First-principles data

- Co2ZrSi2 [I4/mmm], (100) surface, 3.7 Å film: revPBE average DOS within approximately ±0.2 eV of the Fermi level 0.951 states/eV per atom
- Co, (111) film, about 8 Å thick, with Ru for the outermost Co: PBEsol average DOS within approximately ±0.2 eV of the Fermi level 1.534 states/eV per atom, DOS spin polarization near EF -8.32 %, maximum local spin moment 1.121 μB
- TaWO4 [Cmmm]: PBE average DOS within approximately ±0.2 eV of the Fermi level 0.450 states/eV per atom
- Ag1 Mg1 [R3̄m, #166], (101̄0) surface, 3.4 Å thin film: PBE (remark: doubtful) average DOS within approximately ±0.2 eV of the Fermi level 0.364 states/eV per atom
- Al2 Ge1 Lu2 Si1 [Imm2, #44], (100) surface, 5.9 Å thin film: PBE (remark: doubtful: the cell's symmetry or starting geometry may have kept it from a lower structure) average DOS within approximately ±0.2 eV of the Fermi level 0.675 states/eV per atom
- Ag2Ni3Sn2 [C2/m], (001) surface, 5.0 Å film: PBEsol average DOS within approximately ±0.2 eV of the Fermi level 0.877 states/eV per atom
- C1 Hf2 Si1 [Imm2, #44], (100) surface, 9.3 Å thin film: r2SCAN average DOS within approximately ±0.2 eV of the Fermi level 0.676 states/eV per atom
- Cu1 O1 [P4₂/mmc, #131], (101) surface, 10.2 Å thin film: r2SCAN average DOS within approximately ±0.2 eV of the Fermi level 0.578 states/eV per atom
- Ge2 Ni1 Ti1 [Pmn2₁, #31], (100) surface, 7.7 Å thin film: PBE average DOS within approximately ±0.2 eV of the Fermi level 0.595 states/eV per atom
- Nb1 W3 [Cmmm, #65], (010) surface, 6.7 Å thin film: PBE (remark: doubtful) average DOS within approximately ±0.2 eV of the Fermi level 0.911 states/eV per atom
- ThPd2Si2 [I4/mmm], (100) surface, 8.4 Å film: r2SCAN average DOS within approximately ±0.2 eV of the Fermi level 0.652 states/eV per atom
- Nb1 O4 Ti1 [Cmmm, #65]: r2SCAN average DOS within approximately ±0.2 eV of the Fermi level 0.558 states/eV per atom
- RuCoGeSi [P21], (001) surface, 4.7 Å film: LDA average DOS within approximately ±0.2 eV of the Fermi level 1.002 states/eV per atom, DOS spin polarization near EF -13.61 %, maximum local spin moment 0.661 μB
- Cu2 Pt1 [P2₁/m, #11], (010) surface, 4.1 Å thin film: PBEsol average DOS within approximately ±0.2 eV of the Fermi level 0.709 states/eV per atom
- Al2 Ga1 In1 Se1 Te3 [Immm, #71]: LDA average DOS within approximately ±0.2 eV of the Fermi level 0.397 states/eV per atom
- Pt2Si [P-62m], (10-10) surface, 22.5 Å film: r2SCAN average DOS within approximately ±0.2 eV of the Fermi level 0.226 states/eV per atom
- Li1 Zr1 [P4/nmm, #129], (100) surface, 6.0 Å thin film: r2SCAN average DOS within approximately ±0.2 eV of the Fermi level 1.068 states/eV per atom
- Ge1 Si3 [C2, #5], (100) surface, H-terminated 13.5 Å slab: PBE (remark: doubtful) average DOS within approximately ±0.2 eV of the Fermi level 0.032 states/eV per atom
- Ta3NbS8 [P-3m1], sheet, 2 layers: r2SCAN+D3(BJ) (remark: doubtful) average DOS within approximately ±0.2 eV of the Fermi level 0.481 states/eV per atom
- NbNi3 [Pmmn], (100) surface, 8.5 Å film: LDA average DOS within approximately ±0.2 eV of the Fermi level 0.739 states/eV per atom
- TaSi2 [I4/mmm], (001) surface, 4.1 Å film: r2SCAN average DOS within approximately ±0.2 eV of the Fermi level 0.656 states/eV per atom
- NbMn [R-3m], (10-10) surface, 3.4 Å film: LDA (remark: doubtful) average DOS within approximately ±0.2 eV of the Fermi level 1.342 states/eV per atom
- Hf2TiCN2 [P3m1], (11-20) surface, 6.3 Å film: r2SCAN (remark: doubtful) average DOS within approximately ±0.2 eV of the Fermi level 0.505 states/eV per atom
- PdAsSe, (110) film, about 9 Å thick: r2SCAN average DOS within approximately ±0.2 eV of the Fermi level 0.417 states/eV per atom
- hexagonal RhB, (101̄0) surface, 5.8 Å thin film: PBE (remark: doubtful) average DOS within approximately ±0.2 eV of the Fermi level 0.241 states/eV per atom
- Rh3 Si2 [P3̄m1, #164]: PBE average DOS within approximately ±0.2 eV of the Fermi level 0.244 states/eV per atom
- N3 Ta1 W2 [P6̄2m, #189], (101̄0) surface, 4.3 Å thin film: PBEsol (remark: doubtful) average DOS within approximately ±0.2 eV of the Fermi level 0.877 states/eV per atom
- PdAl, (110) film, about 9 Å thick: PBEsol average DOS within approximately ±0.2 eV of the Fermi level 0.395 states/eV per atom
- Au3 Co1 Cu2 Sn6 [P3̄m1, #164], (101̄0) surface, 7.2 Å thin film: r2SCAN average DOS within approximately ±0.2 eV of the Fermi level 0.539 states/eV per atom
- Ga1 Mo4 S8 [F4̄3m, #216], (001) surface, 14.5 Å thin film: AM05 average DOS within approximately ±0.2 eV of the Fermi level 0.540 states/eV per atom, maximum local spin moment 0.003 μB
- Mo2 Nb1 W1 [Cmm2, #35], (010) surface, 9.1 Å thin film: PBEsol average DOS within approximately ±0.2 eV of the Fermi level 0.800 states/eV per atom
- Al1 Li2 Pd1 [F4̄3m, #216]: PBEsol average DOS within approximately ±0.2 eV of the Fermi level 0.376 states/eV per atom, avg. Fermi velocity vF 8.342 10⁵ m/s